compound; symmetry; case; experiment; functional; remark; result
SrLi2O2; I41/amd; -; -; BEEF-vdW; -; V/N 14 A^3/atom
Y2NiN2; I4/mmm; -; -; DFT-PBEsol; -; Debye temperature derived from elastic moduli 523.1 K
As2S3; Pnma; -; As2S3 (α, orpiment, P21/c): formation enthalpy -85.8 kJ/mol, or -0.178 eV/atom (298.15 K); optB88-vdW; -; heat of formation -0.3 eV/atom
LaAlSi; I41md; -; -; DFT (LDA); -; V/N 22 A^3/atom
BeZn3O4; I-42m, #121; P = 5 GPa; -; DFT-r2SCAN; -; V/N 10 A^3/atom
HfWGa4; F-43m, #216; -; -; DFT-PBEsol; -; V/N 15 A^3/atom
15R-zinc(II) sulfide; -; -; "ZnS (phase not stated): electronic permittivity 5.17; ZnS (wurtzite, P63mc): size of the birefringence 0.02; ZnS (β, F-43m): refractive index 2.36 (single crystal, at 600 nm)"; r2SCAN+D4; -; "average high-frequency dielectric constant 5.391; polarization-averaged long-wavelength refractive index 2.322; extraordinary minus ordinary refractive index 0.019"
strontium hafnium oxide; R-3, #148; lattice parameters set to CaHfO3 values; -; DFT-r2SCAN; -; "avg. NN distance rNN 2.084 Å; mean distance between the strontium site and the 6 closest atoms 2.438 Å"
MoSi5C6; P3m1; -; -; MACE-MPA-0 (machine-learned potential); -; heat of formation -0.1 eV/atom
L12 PtCu3; -; -; -; DFT-PBEsol; -; V/N 12 A^3/atom
4H-tin(IV) sulfide; -; -3.6% uniaxial deformation along [11-20]; -; PET-OMat-S+D3(BJ) (machine-learned potential); -; "E(ε) − E(0) 11.72 meV/atom; uniaxial stress (tension positive) -4.657 GPa"
Sc2InN3; P-3m1; -; -; DFT-PBEsol; -; V/N 12 A^3/atom
Pd6InSb; P-6m2, #187; -; -; DFT-PBEsol; without LO-TO splitting; highest-frequency Γ mode without LO–TO splitting 210 1/cm
Ga3TeSe2; Cm, #8; biaxial ε∥ = +1%, (001) plane; -; rVV10; -; frequency of the lowest Γ-point optical mode (negative values denote imaginary frequencies) 46.10 1/cm
CaBi2O4; C2/m, #12; -; -; HSE06+D3(BJ); -; heat of formation -1.7 eV/atom
SrMg2Bi2; I4/mmm, #139; -; -; PBEsol+D3; -; V/N 30 A^3/atom